DFT results

A Zn atom (bonded to 4 O; 3.34 Å from the defect) at an O vacancy holding one H (charge +1; as H on metal; the missing O was bonded to 2 Ga and 1 Zn; nearest metals Ga at 1.7 Å, Zn at 1.8 Å, Ga at 2.8 Å, Zn at 3.4 Å and Ga at 3.7 Å) in a-InGaZnO4 at a low density of 5.24 g/cm³ was studied in r2SCAN meta-GGA (remark: not checked against measurements; a learned potential made the glass; the structure isn't a minimum in HSE06; includes a lasting rearrangement of the glass; without the cell's charged background, about 0.2 eV higher per unit of positive charge; with the core hole its sign may differ), where its Zn 1s binding energy shift in the initial-state approximation, relative to the Zn mean in the pristine film equals -0.11 eV and its Zn 1s binding energy shift without final-state effects, relative to the same atom in the absence of the defect equals -0.15 eV. Within r2SCAN meta-GGA, N_O in amorphous In-Ga-Zn-O (In:Ga:Zn = 3:2:1) (where the host O had bonds of 2.01 Å to Zn and 2.04 and 2.10 Å to In, Fermi level at the bottom of the conduction band, with respect to 1/2 N2 and 1/2 O2) (remark: a learned potential made the glass; not checked against measurements, and a related check on crystals missed; one site in one model) is found to have an energy of formation for charge state +1 of 5.02 eV and an energy of formation for charge state -1 of 3.89 eV. gaseous WF5(OEt)⁺ (doublet, cation of: ethoxopentafluorotungsten) was studied in ωB97X-D3(BJ) (remark: the ion is at best metastable), where its largest ∠F–W–O equals 178 degrees. Within a mean-field microkinetic model on RPBE//rev-vdW-DF2 (worse than guessing on published processes), thermal ALD of Al3Sc on Al/Sc-terminated Al3Sc(111) from Sc(Me-amd)Cp2, then Al(CH3CH(CH2)CH3)3 (doses: 10 Pa for 2 s then 100 Pa for 10 s, with 5 s purges, Me-amd: N,N'-dimethylacetamidinate) (remark: this model missed its lab check; the model has no sink for the precursor's carbon, so any that stays limits growth; no growth of Al3Sc; that may be false, as this functional puts deposition too far uphill) is found to have a net growth per cycle (GPC) of Al at 100 °C of 0.00 atoms/nm², a net growth per cycle (GPC) of Sc at 100 °C of 0.00 atoms/nm², a net growth per cycle (GPC) of Al at 200 °C of 0.00 atoms/nm², a net growth per cycle (GPC) of Sc at 200 °C of 0.00 atoms/nm², a net growth per cycle (GPC) of Al at 300 °C of 0.00 atoms/nm² and a net growth per cycle (GPC) of Sc at 300 °C of 0.00 atoms/nm².